DFT results

According to rev-vdW-DF2, the band of the antisymmetric C-H stretch of CH3 bonded to N (the higher in wavenumber of 2 such; 6 modes per cell) at the reacting site after the step B-O-H* + Hf(NMe2)4 → B-O-Hf(NMe2)3* + HNMe2 (earlier: BCl3 binds at O-H and loses Cl as HCl, then H2O replaces the grafted group's Cl with OH, releasing HCl (twice)) on α-cristobalite SiO$_{2}$(101) surface with 4.9 single silanol groups per nm² (lateral cell size 1.6 nm²) (remark: the product may have lower forms) has a mean length of the stretching bonds of 1.102 Å.